DFT results

Na4MnO4 [No. 114] was studied in r2SCAN+U, where its magnetic moment equals 0.00 μB per atom.
Within r2SCAN, Tl6Ba6Hf4IrTa7O36 [No. 166] is found to have a magnetic moment of 0.00 μB per atom.